Formula  Symmetry  System  Functional  Remark  Electron affinity χ [eV]
BeO4Zn3 (010) surface  Pmn21, No. 31  O-terminated, with Zn beneath, from the bulk band edges  HSE06  -  3.98
AgBiSe3Sr (001) surface  P21/m, No. 11  Se-terminated, with BiSe beneath, from the bulk band edges  r2SCAN+rVV10  -  4.31
GaNO2Zn2 (110) surface  Cmc21, No. 36  ZnGaON-terminated, with ZnGaON beneath, from the bulk band edges  HSE06  -  4.20
C4H7InO5  Cmcm  (010) surface, ending in 2 H (out of C2H2) over 2 C (out of C2H2), 4 H, H, 2 C, 4 O, O, 2 H (out of C2H2), 2 In, 2 C (out of C2H2) and 4 H, from the bulk band edges  HSE06  -  0.52
Bi2O9S2 (010) surface  P-1, No. 2  O-terminated, with half a plane of O, half a plane of O and Bi beneath, from the bulk band edges  r2SCAN  -  4.08
SrAg2S2  P-3m1  (0001) surface, ending in Ag over S, from the bulk band edges  r2SCAN  -  3.78
Ta3O7F  Cmmm  (010) surface, ending in O over Ta, from the bulk band edges  HSE06  -  3.51
double perovskite IrNaNd2O6 (001) surface  -  NdO-terminated, with NdO beneath, from the bulk band edges  r2SCAN  4f levels left out  3.04
double perovskite GdO6RuSr2 (001) surface  -  terminated by 2 O, with GdRu beneath, from the bulk band edges  HSE06  -  3.31
protactinium(V) chloride (001) surface  C2/c, No. 15  Cl-terminated, with Cl and PaCl beneath, from the bulk band edges  HSE06  -  5.47
Cs3O3Sb (110) surface  P213, No. 198  O-terminated, with CsO2 beneath, from the bulk band edges  r2SCAN+rVV10  -  0.51
CdMg2S4Zn (101) surface  I-42m, No. 121  terminated by half a plane of S, with Cd beneath, from the bulk band edges  r2SCAN  -  3.18
B3Cd4O10Y (010) surface  Cm, No. 8  O-terminated, with B beneath, from the bulk band edges  r2SCAN  -  5.87
Ru3Sb2Zr2 (01-15) surface  R3m, No. 160  Sb-terminated, with Ru beneath, from the bulk band edges  r2SCAN  -  3.31
C14H16CdN2O6S (001) surface  C2/c, No. 15  H-terminated, with 2 O beneath, from the bulk band edges  HSE06  -  2.92
calcium selenate (010) surface  Cmce, No. 64  O-terminated, with CaSeO2 beneath, from the bulk band edges  r2SCAN  -  3.72